DFT results

Q: What does DFT (r2SCAN) give for orthorhombic ordered Mg0.75Zn0.25O [#65]?
A: The E_form is -2.67 eV per atom.